Simulation summary

We ran DFT (PBE) on a neutral Ni-on-Si antisite in NiSi2 (nickel disilicide) in Fm-3m (24-atom host supercell) and found that its average outward displacement of the defect's nearest neighbors is 0.099 Å and its maximum change in position of a host atom is 0.118 Å. When the (11-20) surface of Cd2SeTe in P3m1 (4.5 Å film) is calculated with DFT (r2SCAN), the avg. NN distance rNN is 2.633 Å, the distance between the top and bottom atomic planes of the slab is 2.997 Å and the shortest interatomic distance is 2.584 Å. We ran PET-MAD-S 1.6 (machine-learned potential) on a neutral Ti vacancy in Ti3Se4 in P63/m (28-atom cell, Se-rich) and found that its formation energy E_f is -0.9 eV. We ran r²SCAN+SOC on Sc (scandium) in Fm-3m and found that its density of states N(E) averaged over approximately EF ± 0.4 eV is 1.791 states/eV per atom. When the neutral Ni vacancy (next to 12 Al) in Ti2TaNi2Al11 in P4mm (32-atom host supercell) is calculated with DFT (PBEsol), the density of states N(E) averaged over approximately EF ± 0.4 eV is 0.433 states/eV per atom. We ran DFT (r2SCAN) on the (110) NaAgO surface in F-43m (8.1 Å thick) and found that its electron affinity is 3.2 eV. We ran DFT (PBE) on the neutral P vacancy (next to 3 Al and 1 Ga) in InGa2Al3P6 in P31m (36-atom host supercell, chemical potentials taken from the elemental phases) and found that its formation energy E_f is 4.1 eV. When ordered MgGe0.5Si0.5N2 in P2_1 is calculated with DFT (r2SCAN), the total (electronic + ionic) dielectric constant is 9. We ran DFT (LDA) on the (100) TiVGe2Si2 surface in C2 (8.3 Å thick) and found that its density of states N(E) averaged over approximately EF ± 0.2 eV is 0.659 states/eV per atom. We ran PBEsol+D3(BJ) on ordered SnS1.5Se0.5 in P3m1 and found that its theoretical maximum bandgap in the neighbourhood of the Fermi energy is 0.639 eV and its theoretical energy gap between occupied and unoccupied states is 0.639 eV. We ran PET-OMAD-S (machine-learned potential) on ordered AlP0.375As0.25Sb0.375 in Pm and found that its bulk modulus is 65 GPa. We ran DFT (LDA) on the (110) CoNiGeSi surface in Pmc2_1 (8.4 Å thick) (remark: doubtful: it includes the strain energy of another functional's geometry) and found that its surface energy σ is 1.9 J m⁻². We ran PET-OMAD-S+D3(BJ) (machine-learned potential) on a 2D sheet of ε-indium monoselenide (1L) and found that its energy of cleavage is 0.5 J m⁻². We ran DFT (r2SCAN) on the (100) K3AuGe4 surface in Pmmn (9.9 Å thick) (remark: doubtful: it includes the strain energy of another functional's geometry) and found that its surface energy σ is 0.4 J m⁻². When the (001) GaNbSi2 surface in P2_1 (15.0 Å thick) is calculated with DFT (PBEsol), the vacuum work function is 4.5 eV. When the (11-20) AuInTe2 surface in P3m1 (9.1 Å thick) is calculated with DFT (LDA) (remark: doubtful: it includes the strain energy of another functional's geometry), the surface energy σ is 0.2 J m⁻².